Computed values

K3NaMoWO8 (P3m1) (+0.5% uniaxial strain along [11-20]) was studied in HSE06, where its V/N equals 17.7 Å³ per atom.

tetragonal Pt<sub>2</sub>AuZn<sub>3</sub> (P4/mmm) (at 3 GPa) was studied in r²SCAN (remark: without LO-TO splitting), where its highest phonon wavenumber at q = 0 (without LO–TO splitting) equals 215 1/cm.

trigonal ordered Zr<sub>0.5</sub>Ti<sub>0.5</sub>SeTe (P3m1) was studied in HSE06+D3(BJ), where its min. optical phonon freq. at Γ (imag. as negative) equals 36.12 1/cm.

Within optB88-vdW, orthorhombic TaVIr<sub>2</sub>O<sub>8</sub> (Immm) (+0.5% equibiaxial strain in (001)) is found to have a magnetization M of 0.08 Bohr magnetons per atom.

Within r²SCAN, ScZrRhCu (F-43m) (+0.75% biaxial strain in the (001) plane) is found to have a min. optical phonon freq. at Γ (imag. as negative) of 76.44 1/cm.

Within N12, monoclinic ScPS<sub>2</sub>Se<sub>2</sub> (C2) (remark: doubtful: it includes the strain energy of another functional's geometry) is found to have a formation energy from the elements of -0.68 eV atom⁻¹.

cubic K<sub>2</sub>HfTeO<sub>6</sub> (Fm-3m) (under uniaxial strain of -2.4% in the [001] direction) was studied in SevenNet-l3i5 (machine-learned potential), where its V/N equals 13.0 Å³ per atom.

Within SCAN, tetragonal RaAgSF (P4/nmm) is found to have a V/N of 22.1 Å³ per atom.

Within MS2, Ti2P2TeSe (Imm2) is found to have a D(E) averaged from about 0.2 eV below to about 0.2 eV above E<sub>F</sub> of 0.082 states/eV per atom.

monoclinic ordered CdSnP<sub>1.5</sub>Sb<sub>0.5</sub> (C2) was studied in HSE06, where its formation energy from the elements equals -0.12 eV atom⁻¹.

Within r²SCAN, Sn2SiGe2 (Cm) is found to have a min. optical phonon freq. at Γ (imag. as negative) of 42.73 1/cm.

Within PBEsol, rhombohedral Sr<sub>2</sub>FeCuO<sub>6</sub> (R-3) (at the lattice parameters of Sr<sub>2</sub>FeAuO<sub>6</sub>) is found to have a min. optical phonon freq. at Γ (imag. as negative) of 65.59 1/cm.

Within r2SCAN-L, SrNiZnAl2 (I4mm) is found to have a calculated energy gap of 0.00 eV.

tetragonal ordered MgTe<sub>0.5</sub>Se<sub>0.5</sub> (P4/mmm) was studied in LDA (remark: doubtful: it includes the strain energy of another functional's geometry), where its mixing enthalpy with respect to Fm-3m MgSe and Fm-3m MgTe equals 54.53 meV atom⁻¹.

cubic Rb<sub>2</sub>AgBiCl<sub>6</sub> (Fm-3m) (at the lattice parameters of Cs<sub>2</sub>AgBiCl<sub>6</sub>) was studied in PBEsol, where its conduction-band effective mass equals 0.37 m₀.

Within rSCAN, hexagonal CsIrSe<sub>2</sub> (P6<sub>3</sub>/mmc) is found to have a calculated E<sub>g</sub>^dir of 1.399 eV.